DFT results

With r2SCAN+rVV10 with HSE06 band edges, we obtain for HfSiS(001) on top of Si3Ge(110) [diamond structure (100)] (remark: this method failed a lab check: a barrier's change between two metals on one substrate) an electron barrier of 0.674 eV and a hole barrier of 0.151 eV.

With HSE06 + SOC, we obtain for InxGa1−xSb (x = 0.25)/AlSb on InP0.8125Sb0.1875(001) an electron barrier from the first layer into the second of 0.315 eV, a hole barrier from the first layer into the second of 0.516 eV, a calculated first layer's gap of 0.455 eV and a calculated second layer's gap of 1.29 eV.

With r2SCAN+rVV10, we obtain for NaYS2(0001) on a Ta3N5(001) substrate a work of separation of 1.01 J/m², a shortest distance across of 2.27 Å and an interface dipole of -2.54 eV.

With r2SCAN+rVV10, we obtain for K(111) on an AuSn(0001) substrate a work of separation of 1.02 J/m², a shortest distance across of 3.13 Å and a contact potential of -2.34 eV.

Calculations on F-43m CdS(110) on Pnnm OsAs2(010) with r2SCAN+rVV10 with HSE06 band edges yield a valence offset (film less substrate) of -0.728 eV and a conduction offset (film less substrate) of 0.128 eV.

Calculations on single-layer arsenene/Co(10-10) with r2SCAN+rVV10 with HSE06 band edges (remark: the sheet didn't stay whole; this method failed a lab check: a barrier's change between two contacts, against spectra) yield an electron barrier of 0.788 eV and a hole barrier of 1.32 eV.

Calculations on Cu(111) on a K2Se(111) substrate with r2SCAN+rVV10 yield a shortest distance across of 2.55 Å and an interface dipole of 4.02 eV.

Calculations on Ta(100) on a Cs2PbCl6(100) substrate with r2SCAN+rVV10 yield a shortest distance across of 2.54 Å and an interface dipole of -0.990 eV.